DFT results

rhombohedral ordered ZnSe₀.₈S₀.₂ (space group R3m) | HSE06+D3 | formation energy per atom -0.85 eV atom⁻¹
orthorhombic LiNiMnO₄ (space group Imma) | HSE | formation energy per atom -1.64 eV atom⁻¹
MnAl6 (space group Cmcm) | r²SCAN | formation energy per atom -0.12 eV atom⁻¹ [experimental value: formation enthalpy -21.6 kcal/mol (298 K)]
monoclinic Mg₂Ta₂O₇ (space group P2₁/c) | HSE | calculated lowest direct bandgap 5.01 eV
tetragonal TaMoN (space group P4/nmm) | r²SCAN with the coupling to phonons | Sommerfeld constant γ from r2SCAN 2.29 mJ/(mol K²)
tetragonal Ta₄NiGa (space group P4/nbm), (210)-oriented surface, no spin | r²SCAN | work function φ 4.00 eV
TiNb2C3 (space group P-3m1) | r²SCAN | magnetic moment 0.00 μB per atom
rhombohedral Ti₄GaC₂ (space group R3̄m) | r²SCAN | magnetic moment 0.00 μB per atom
Ta2BC (space group Cmcm), (010) surface | r²SCAN | γ_surf 2.01 J/m²
LiCaP3O9 (space group P-1) | r²SCAN+rVV10 | ρ_calc 2.91 g cm⁻³ | decomposition energy ΔEd (compound minus competing phases) -3 meV/atom | cohesive energy of the solid 5.54 eV atom⁻¹
cubic PrPtBi (space group F4̄3m), (210)-oriented surface | r²SCAN | γ_surf 1.07 J/m²
orthorhombic TbTi₄N₆ (space group Cmcm) | PBEsol+DMFT at 600 K with a fixed double counting, paramagnetic (remark: 4f levels left out; 4f moments left out) | DMFT bandgap Eg in the PM phase 0.0 eV | DFT+DMFT mass enhancement factor 1.12 | DMFT electronic specific heat coefficient per formula unit 4.7 mJ/(mol K²) | maximum instantaneous local moment along a single axis (DMFT) 1.37 μB | DMFT long-time local moment along one axis in the paramagnetic state, maximum over sites 0.08 μB
orthorhombic lutetium chromite (space group Pnma) | HSE | calculated VBM–CBM gap 4.47 eV
C4H12NBr (space group P4/nmm) | r²SCAN+rVV10 | calculated VBM–CBM gap 5.35 eV
monoclinic fluoranil (space group P2₁/c) | r²SCAN+rVV10 | formation energy per atom -0.79 eV atom⁻¹
Ca5Al2 (space group Ibam), (112) surface | r²SCAN | γ_surf 0.66 J/m²
trigonal LiMgAlH₆ (space group P321) | the RPA on a reaction (on r²SCAN's orbitals) | RPA mean reaction energy for full H₂ release 0.66 eV per molecule
orthorhombic Ba₄AsBr₅ (space group Immm) | HSE | calculated VBM–CBM gap 2.20 eV
orthorhombic Mn₂RuAl₃ (space group Pmma) | r²SCAN | magnetic moment 0.00 μB per atom
orthorhombic Al₄SiC₄ (space group Pnma) | diffusion Monte Carlo on cohesion (with LDA's fixed nodes) | atomisation energy per atom calculated with diffusion QMC 5.69 eV atom⁻¹
MgTaOs2 (space group Fm-3m) | r²SCAN | ρ_calc 15.89 g cm⁻³ | decomposition energy ΔEd (compound minus competing phases) 82 meV/atom | cohesive energy of the solid 6.71 eV atom⁻¹ | electronic density of states at the Fermi level N(EF) 0.75 per eV per atom
monoclinic Sr₂GaIrO₆ (space group C2/m) | r²SCAN (remark: the magnetic order is undecided) | largest local moment 0.76 μB | μ_0M_s 0.00 T | unsigned degree of spin polarisation at EF 0.00 % | energy of the lowest non-ferromagnetic order relative to the ferromagnetic state -1 meV per magnetic atom
Ba2SnS4 (space group P21/c) | r²SCAN+rVV10, harmonic | lowest Γ-point optical phonon frequency (r2SCAN, negative if imaginary) 32 cm^-1 | r2SCAN frequency of the highest-lying Γ phonon before the LO-TO correction 382 cm^-1 | minimum r2SCAN phonon frequency at cell-doubling zone-boundary points (negative if imaginary) 19 cm^-1 | largest-magnitude imaginary frequency in the r2SCAN phonon spectrum (shown as negative, 0 if none) 0 cm^-1 | maximum phonon energy ħω_max (r²SCAN) 386 cm^-1 | mean vibrational frequency from the r²SCAN functional 164 cm^-1
half-Heusler MgCuSb, (331)-oriented surface | r²SCAN | γ_surf 0.94 J/m²
cubic perovskite EuPdH₃, element: H | a learned potential, harmonic, on a structure that the potential relaxed and DFT didn't | wavenumber of the lowest-lying q = 0 optical phonon computed with an ML potential (negative for an unstable mode) 118 cm^-1 | highest zone-centre mode wavenumber from an ML force field neglecting LO/TO splitting 1078 cm^-1 | lowest phonon frequency at cell-doubling wavevectors from a machine-learning potential (negative if imaginary) -163 cm^-1 | largest imaginary phonon frequency from a machine-learning potential (given as negative, 0 if none) -163 cm^-1 | upper limit of the phonon spectrum predicted by an ML potential 1101 cm^-1
trigonal SrMg₂Bi₂ (space group P3̄m1), (0001)-oriented surface | r²SCAN | γ_surf 0.53 J/m²
LiAlGeS4 (space group I-4) | r²SCAN | atomic volume 21.5 Å³/atom
rhombohedral ordered Mg₀.₈Hg₀.₂S (space group R3m) | r²SCAN (remark: the crystal is unstable) | decomposition energy for release of solid S 0.10 eV per S atom
gamma2′-AuCd, (100)-oriented surface | r²SCAN | work function φ 4.55 eV
SiP (space group R3m) | r²SCAN | magnetic moment 0.00 μB per atom
orthorhombic LaNi₂Al₃ (space group Cmcm) | r²SCAN | magnetic moment 0.00 μB per atom
K4SeI2 (space group Cmce) | r²SCAN+rVV10 | ρ_calc 2.54 g cm⁻³ | cohesive energy of the solid 2.75 eV atom⁻¹